Relaxed structures from a DFT study of Mg on Si's site at the C core of the 90° Shockley partial in SiC (F-43m)

They can include metastable forms and reference structures, such as a clean host or a free molecule. Learned potentials proposed many of the starting structures, and made any amorphous part.

The defect in the dipole's cell (C288MgSi287, net moment 2 μB), relaxed in r2SCAN:
576
Lattice="15.0888 -15.1411 0.0158 16.9147 15.1411 -0.0209 0 0 12.3218" pbc="T T T"
Si 17.459 -12.285 0.011
C 12.053 -10.415 0.01
Si 13.836 -9.779 0.01
C 8.442 -7.881 0.016
C 13.821 -7.884 0.006
Si 15.605 -7.255 0.007
C 15.636 -5.364 0.007
C 20.929 -5.378 0.011
Si 22.721 -4.8 0.047
Si 6.601 -4.694 0.011
Si 17.42 -4.731 0.012
C 22.754 -2.901 0.03
C 27.851 -2.918 0.011
C 6.525 -2.804 0.006
C 17.532 -2.843 0.002
Si 2.876 -2.195 0.011
Si 14.031 -2.197 0.001
C 2.616 -0.308 0.032
C 14.293 -0.315 0.002
Si 0.811 0.321 0.004
Si 6.051 0.36 0.017
C 16.277 2.212 -0.003
C 27.268 2.157 0.006
Si 18.078 2.845 -0.007
Si 29.044 2.829 -0.006
Si 12.824 2.898 -0.001
C 18.153 4.735 0
C 23.548 4.684 0.028
C 12.868 4.763 0.006
Si 25.351 5.332 0.005
Si 9.352 5.375 -0.004
Si 14.63 5.378 0.003
Si 19.949 5.357 0.004
C 9.354 7.215 0.017
C 14.638 7.255 0.006
C 19.967 7.255 0.002
Si 11.11 7.849 0.028
Si 16.402 7.888 0
Si 21.756 7.889 0.006
C 16.367 9.775 -0.004
C 21.732 9.79 -0.004
Si 12.844 10.352 0.016
Si 18.13 10.41 -0.007
C 18.032 12.299 -0.015
Si 14.474 12.907 -0.016
Si 10.914 0.498 0.137
Si 23.541 2.758 0.067
C 11.116 9.712 0.069
Si 24.523 -2.326 0.173
C 25.059 -0.5 0.611
Si 8.813 0.503 1.166
C 26.593 -0.495 1.318
C 9.409 -2.733 1.448
C 13.053 -12.935 1.547
C 14.738 -10.406 1.548
C 20.032 -10.367 1.53
Si 16.506 -9.772 1.547
C 11.129 -7.887 1.547
C 16.49 -7.884 1.545
C 21.779 -7.881 1.537
Si 12.928 -7.254 1.548
Si 18.261 -7.25 1.543
C 12.962 -5.353 1.547
C 18.288 -5.367 1.544
C 7.55 -5.297 1.547
Si 20.065 -4.752 1.546
Si 9.366 -4.661 1.507
Si 14.765 -4.729 1.547
C 20.146 -2.866 1.539
C 14.875 -2.836 1.547
Si 11.337 -2.153 1.525
Si 16.69 -2.201 1.539
C 22.17 -0.377 1.489
C 16.933 -0.315 1.525
Si 18.757 0.316 1.498
Si 30.175 0.312 1.512
C 3.261 2.229 1.533
C 13.648 2.218 1.54
C 18.958 2.204 1.527
C 8.449 2.316 1.466
Si 20.791 2.811 1.534
Si 4.984 2.904 1.516
Si 10.203 2.939 1.527
Si 15.424 2.851 1.539
C 15.496 4.737 1.542
C 20.845 4.714 1.542
C 26.243 4.667 1.539
C 10.226 4.782 1.545
Si 6.7 5.403 1.507
Si 11.993 5.376 1.548
Si 17.275 5.37 1.54
C 17.292 7.26 1.541
C 22.667 7.254 1.549
Si 19.072 7.893 1.54
C 19.044 9.788 1.535
Si 15.472 10.395 1.54
Si 20.822 10.432 1.535
C 15.375 12.281 1.525
Si 17.112 12.931 1.524
C 16.889 14.822 1.519
Si 14.815 -12.296 1.55
Si 11.131 -9.804 1.552
Si 23.554 -7.295 1.555
Si 7.544 -7.23 1.559
C 23.547 -5.448 1.591
Si 25.298 -4.844 1.632
C 3.826 -2.812 1.555
Si 21.923 -2.27 1.554
Si 26.968 -2.332 1.556
Si 5.611 -2.144 1.568
C 5.337 -0.257 1.613
C 11.756 -0.303 1.588
Si 3.481 0.344 1.564
Si 13.499 0.328 1.557
Si 26.269 2.727 1.552
Si 22.653 5.331 1.567
C 11.997 7.238 1.562
Si 13.754 7.871 1.551
C 13.73 9.748 1.556
C 25.266 -2.997 1.717
C 24.382 2.109 1.656
Si 23.92 0.233 1.87
C 9.092 -0.279 2.893
Si 8.601 -2.105 3.021
C 29.28 -0.336 3.012
Si 21.337 0.275 3.015
Si 27.403 0.263 2.964
Si 7.579 2.947 3.014
C 7.582 4.801 3.042
C 15.716 -12.926 3.089
Si 17.465 -12.286 3.092
C 12.05 -10.422 3.088
C 17.396 -10.402 3.087
Si 13.834 -9.783 3.087
Si 19.151 -9.76 3.08
C 8.441 -7.883 3.096
C 13.822 -7.888 3.086
C 19.132 -7.887 3.082
Si 15.606 -7.256 3.084
Si 20.897 -7.272 3.078
Si 10.235 -7.231 3.083
C 15.641 -5.366 3.083
C 20.9 -5.414 3.083
C 10.254 -5.303 3.07
Si 22.669 -4.845 3.091
Si 12.077 -4.704 3.086
Si 17.426 -4.733 3.08
Si 6.652 -4.637 3.093
C 22.673 -3.016 3.086
C 27.852 -2.905 3.103
C 12.162 -2.806 3.095
C 17.53 -2.845 3.078
C 6.647 -2.669 3.091
Si 2.869 -2.197 3.089
Si 14.019 -2.19 3.089
Si 19.321 -2.219 3.073
C 2.625 -0.306 3.087
C 14.294 -0.308 3.111
C 19.543 -0.331 3.054
Si 0.824 0.323 3.071
Si 10.866 0.342 3.091
Si 16.101 0.326 3.084
C 11.018 2.229 3.061
C 16.284 2.214 3.077
C 21.655 2.162 3.094
C 27.243 2.163 3.065
C 5.823 2.351 3.068
Si 18.084 2.845 3.072
Si 29.033 2.819 3.061
Si 12.791 2.851 3.077
C 12.851 4.73 3.085
C 18.158 4.738 3.078
C 23.545 4.683 3.128
Si 25.351 5.329 3.086
Si 9.348 5.394 3.075
Si 14.621 5.361 3.083
Si 19.955 5.363 3.082
C 9.345 7.245 3.086
C 14.635 7.242 3.087
C 19.977 7.267 3.08
Si 11.113 7.843 3.105
Si 16.4 7.883 3.082
Si 21.771 7.907 3.085
C 11.101 9.696 3.133
C 16.369 9.77 3.079
C 21.763 9.83 3.076
Si 12.835 10.355 3.097
Si 18.13 10.407 3.075
C 18.029 12.296 3.065
Si 14.468 12.916 3.057
Si 6.014 0.501 3.215
Si 23.531 2.759 3.185
Si 24.356 -2.35 3.267
C 23.843 -0.512 3.731
Si 8.107 0.509 4.25
C 22.301 -0.494 4.399
C 26.734 -0.382 4.548
C 8.439 2.318 4.549
C 13.038 -12.939 4.622
Si 14.809 -12.301 4.628
C 14.734 -10.41 4.628
C 20.031 -10.363 4.63
Si 11.149 -9.781 4.629
Si 16.504 -9.775 4.627
C 11.139 -7.874 4.622
C 16.487 -7.887 4.625
C 21.779 -7.879 4.62
Si 18.257 -7.254 4.62
Si 23.551 -7.284 4.635
Si 7.543 -7.231 4.637
Si 12.933 -7.249 4.624
C 12.967 -5.353 4.62
C 18.281 -5.374 4.619
C 23.546 -5.428 4.619
C 7.549 -5.301 4.633
Si 20.055 -4.764 4.614
Si 9.363 -4.663 4.623
Si 14.767 -4.729 4.62
C 20.13 -2.888 4.615
C 3.808 -2.831 4.623
C 14.88 -2.841 4.621
C 9.402 -2.736 4.619
Si 21.902 -2.321 4.602
Si 26.961 -2.275 4.632
Si 16.691 -2.201 4.616
Si 5.576 -2.145 4.628
C 16.936 -0.316 4.618
Si 3.42 0.335 4.646
Si 13.435 0.339 4.648
Si 18.737 0.32 4.599
Si 30.154 0.309 4.571
C 3.254 2.229 4.622
C 13.637 2.22 4.622
C 18.946 2.209 4.615
Si 15.422 2.847 4.618
Si 20.772 2.827 4.617
Si 26.339 2.807 4.637
Si 4.979 2.91 4.62
Si 10.197 2.894 4.598
C 15.494 4.734 4.623
C 20.838 4.726 4.625
C 26.278 4.711 4.621
C 10.221 4.757 4.607
Si 22.646 5.343 4.648
Si 6.701 5.401 4.593
Si 11.987 5.366 4.626
Si 17.275 5.366 4.62
C 11.994 7.23 4.638
C 17.292 7.256 4.621
C 22.664 7.261 4.63
Si 13.753 7.865 4.627
Si 19.071 7.888 4.621
C 13.729 9.74 4.626
C 19.04 9.781 4.615
Si 15.471 10.396 4.616
Si 20.817 10.422 4.614
C 15.374 12.286 4.602
Si 17.113 12.932 4.602
C 16.89 14.825 4.584
Si 25.305 -4.831 4.683
C 25.279 -2.976 4.74
Si 11.294 -2.155 4.651
C 5.164 -0.283 4.681
C 11.575 -0.272 4.695
C 24.556 2.142 4.741
Si 24.988 0.258 4.953
C 7.826 -0.285 5.961
Si 21.507 0.274 6.034
Si 17.416 -4.731 6.15
Si 19.325 -2.214 6.141
Si 8.319 -2.138 6.093
C 19.629 -0.332 6.097
C 29.362 -0.339 6.126
Si 27.567 0.262 6.081
C 21.687 2.169 6.132
C 5.874 2.255 6.144
Si 7.588 2.932 6.102
C 7.58 4.787 6.127
Si 9.349 5.375 6.145
C 9.35 7.223 6.145
C 18.032 12.299 6.146
Si 14.474 12.907 6.143
C 15.709 -12.927 6.171
Si 17.459 -12.285 6.172
C 12.053 -10.415 6.171
C 17.395 -10.398 6.168
Si 13.836 -9.779 6.17
Si 19.148 -9.743 6.162
C 8.442 -7.881 6.177
C 13.821 -7.884 6.166
C 19.136 -7.868 6.162
Si 15.604 -7.255 6.164
Si 20.906 -7.251 6.158
Si 10.24 -7.24 6.164
C 15.633 -5.364 6.161
C 20.922 -5.377 6.155
C 10.27 -5.329 6.15
Si 22.703 -4.784 6.152
Si 6.601 -4.694 6.172
Si 12.088 -4.716 6.162
C 22.75 -2.892 6.169
C 27.851 -2.918 6.167
C 6.525 -2.804 6.167
C 12.194 -2.825 6.161
C 17.529 -2.842 6.155
Si 2.876 -2.195 6.172
Si 14.031 -2.198 6.162
C 2.616 -0.308 6.193
C 14.293 -0.315 6.164
Si 0.811 0.321 6.165
Si 16.091 0.324 6.151
Si 6.051 0.36 6.177
C 16.278 2.212 6.159
C 27.267 2.157 6.166
C 11.072 2.343 6.155
Si 18.078 2.845 6.155
Si 23.543 2.76 6.223
Si 29.044 2.829 6.154
Si 12.825 2.897 6.162
C 18.154 4.735 6.162
C 23.549 4.685 6.189
C 12.869 4.762 6.168
Si 25.351 5.332 6.165
Si 14.63 5.378 6.165
Si 19.949 5.358 6.165
C 14.639 7.255 6.169
C 19.967 7.255 6.164
Si 11.11 7.848 6.178
Si 16.402 7.888 6.162
Si 21.756 7.889 6.168
C 11.106 9.71 6.195
C 16.367 9.775 6.159
C 21.732 9.79 6.158
Si 12.842 10.353 6.163
Si 18.13 10.41 6.155
Si 24.522 -2.325 6.329
Si 10.914 0.498 6.299
C 25.057 -0.501 6.768
Si 8.813 0.504 7.327
C 23.621 -5.491 7.542
C 26.591 -0.495 7.477
C 9.41 -2.733 7.609
C 22.163 -0.356 7.635
C 8.449 2.317 7.627
C 13.052 -12.936 7.707
Si 14.814 -12.297 7.711
C 14.737 -10.407 7.709
C 20.031 -10.369 7.69
Si 11.131 -9.804 7.712
Si 16.505 -9.774 7.707
C 11.129 -7.887 7.707
C 16.486 -7.887 7.704
C 21.776 -7.882 7.695
Si 12.928 -7.255 7.708
Si 18.256 -7.252 7.699
Si 23.553 -7.299 7.699
Si 7.545 -7.23 7.72
C 12.963 -5.354 7.708
C 18.263 -5.37 7.689
C 7.55 -5.297 7.708
Si 9.367 -4.661 7.669
Si 14.767 -4.73 7.705
Si 20.041 -4.74 7.673
C 20.136 -2.862 7.687
C 3.825 -2.813 7.716
C 14.877 -2.837 7.708
Si 26.972 -2.332 7.714
Si 11.337 -2.152 7.687
Si 16.693 -2.204 7.698
Si 21.904 -2.249 7.677
Si 5.61 -2.144 7.729
C 16.935 -0.318 7.686
Si 3.481 0.343 7.724
Si 13.5 0.328 7.72
Si 18.76 0.313 7.657
Si 30.174 0.311 7.672
C 3.261 2.228 7.694
C 13.648 2.219 7.702
C 18.96 2.201 7.688
Si 26.269 2.727 7.712
Si 20.793 2.808 7.692
Si 4.983 2.902 7.677
Si 10.201 2.945 7.687
Si 15.425 2.85 7.702
C 15.496 4.737 7.704
C 20.846 4.712 7.703
C 26.243 4.667 7.699
C 10.22 4.793 7.702
Si 22.654 5.331 7.728
Si 6.699 5.399 7.667
Si 11.989 5.381 7.707
Si 17.275 5.369 7.702
C 11.99 7.243 7.72
C 17.292 7.26 7.703
C 22.667 7.254 7.71
Si 13.748 7.873 7.71
Si 19.071 7.892 7.702
C 13.718 9.75 7.712
C 19.043 9.788 7.697
Si 15.465 10.395 7.699
Si 20.822 10.431 7.696
C 15.373 12.281 7.685
Si 17.111 12.93 7.685
C 16.888 14.821 7.679
Si 25.305 -4.843 7.775
C 5.337 -0.257 7.774
C 11.757 -0.302 7.75
C 24.382 2.11 7.816
C 25.271 -2.999 7.869
Si 23.917 0.236 8.024
C 9.092 -0.278 9.054
Si 27.403 0.262 9.125
C 15.714 -12.928 9.25
C 12.05 -10.423 9.249
C 17.392 -10.406 9.248
Si 13.833 -9.784 9.248
Si 19.148 -9.772 9.242
C 13.822 -7.888 9.247
C 19.115 -7.901 9.242
Si 15.605 -7.257 9.245
Si 20.892 -7.296 9.24
Si 10.236 -7.231 9.244
C 20.68 -5.467 9.233
C 15.64 -5.367 9.244
C 10.256 -5.303 9.231
Si 12.079 -4.705 9.247
Si 17.425 -4.735 9.241
C 17.533 -2.848 9.239
C 22.661 -2.832 9.228
Si 2.868 -2.198 9.25
Si 19.323 -2.223 9.234
Si 8.601 -2.104 9.182
C 2.624 -0.307 9.248
C 19.546 -0.335 9.216
C 29.279 -0.337 9.172
Si 0.823 0.322 9.232
Si 16.103 0.324 9.245
Si 21.338 0.272 9.179
C 11.016 2.234 9.221
C 16.285 2.212 9.238
C 27.243 2.162 9.225
C 5.823 2.351 9.229
Si 18.086 2.842 9.233
Si 29.033 2.818 9.221
Si 7.579 2.948 9.176
Si 12.79 2.854 9.237
C 12.847 4.734 9.245
C 18.159 4.736 9.239
C 7.581 4.802 9.203
Si 25.352 5.328 9.247
Si 9.343 5.404 9.237
Si 14.618 5.363 9.243
Si 19.956 5.36 9.243
C 14.63 7.244 9.247
C 9.335 7.258 9.247
C 19.977 7.266 9.241
Si 16.396 7.883 9.242
Si 21.771 7.906 9.246
C 16.363 9.77 9.239
C 21.763 9.83 9.236
Si 18.126 10.407 9.235
C 18.027 12.296 9.226
Si 14.467 12.915 9.218
Si 17.464 -12.29 9.253
C 8.442 -7.884 9.257
Mg 22.694 -4.897 9.275
Si 6.652 -4.637 9.254
C 27.85 -2.903 9.264
C 12.164 -2.807 9.256
C 6.646 -2.669 9.252
Si 14.022 -2.191 9.25
C 14.296 -0.309 9.272
Si 10.864 0.345 9.252
C 21.658 2.161 9.256
Si 23.531 2.759 9.346
C 23.546 4.683 9.289
Si 11.105 7.85 9.266
C 11.088 9.701 9.295
Si 12.825 10.356 9.259
Si 24.387 -2.354 9.421
Si 6.014 0.501 9.376
C 23.851 -0.499 9.893
Si 8.107 0.51 10.411
C 22.295 -0.486 10.578
C 26.738 -0.382 10.712
Si 30.154 0.308 10.732
C 8.439 2.319 10.71
C 16.89 14.824 10.745
C 13.038 -12.939 10.783
Si 14.808 -12.302 10.789
C 14.733 -10.411 10.79
C 20.031 -10.365 10.792
Si 11.149 -9.782 10.79
Si 16.502 -9.777 10.789
C 11.139 -7.874 10.784
C 16.484 -7.89 10.787
C 21.782 -7.877 10.783
Si 18.254 -7.257 10.787
Si 23.562 -7.277 10.826
Si 7.543 -7.232 10.797
Si 12.934 -7.25 10.786
C 12.969 -5.354 10.782
C 18.263 -5.377 10.793
C 7.549 -5.301 10.793
Si 20.042 -4.756 10.809
Si 9.364 -4.663 10.783
Si 14.771 -4.73 10.784
C 20.127 -2.888 10.785
C 3.808 -2.831 10.784
C 14.883 -2.842 10.784
C 9.402 -2.735 10.78
Si 21.894 -2.319 10.799
Si 26.964 -2.276 10.797
Si 11.294 -2.155 10.811
Si 16.696 -2.204 10.781
Si 5.575 -2.145 10.789
C 5.164 -0.283 10.842
C 16.938 -0.319 10.78
Si 3.419 0.334 10.807
Si 13.436 0.339 10.807
Si 18.74 0.316 10.763
C 3.254 2.228 10.783
C 13.636 2.22 10.781
C 18.948 2.206 10.777
Si 15.422 2.847 10.777
Si 20.773 2.823 10.782
Si 26.34 2.805 10.798
Si 4.98 2.908 10.782
Si 10.195 2.9 10.759
C 15.493 4.735 10.782
C 20.839 4.723 10.787
C 26.278 4.71 10.783
C 10.217 4.764 10.77
Si 22.647 5.342 10.81
Si 6.703 5.402 10.756
Si 11.983 5.371 10.788
Si 17.274 5.366 10.78
C 11.988 7.236 10.801
C 17.29 7.256 10.781
C 22.664 7.26 10.791
Si 13.747 7.867 10.789
Si 19.07 7.888 10.781
C 13.721 9.742 10.79
C 19.039 9.781 10.774
Si 15.465 10.396 10.777
Si 20.816 10.422 10.775
C 15.372 12.286 10.764
Si 17.112 12.931 10.763
Si 25.307 -4.841 10.876
C 25.282 -2.977 10.906
C 11.575 -0.271 10.855
C 24.554 2.142 10.902
C 23.626 -5.479 10.971
Si 24.997 0.258 11.124
C 7.825 -0.285 12.122
Si 21.508 0.27 12.216
Si 27.571 0.262 12.245
C 15.709 -12.927 12.332
C 17.395 -10.398 12.329
Si 19.149 -9.743 12.324
C 19.137 -7.869 12.324
Si 20.908 -7.251 12.323
Si 10.24 -7.241 12.325
C 10.27 -5.329 12.311
Si 12.088 -4.716 12.322
C 12.193 -2.825 12.321
Si 19.33 -2.215 12.318
Si 8.319 -2.138 12.254
C 19.63 -0.333 12.264
C 29.364 -0.339 12.288
Si 16.091 0.324 12.311
C 21.687 2.166 12.301
C 5.874 2.255 12.306
C 11.072 2.342 12.314
Si 7.588 2.933 12.263
C 7.581 4.787 12.29
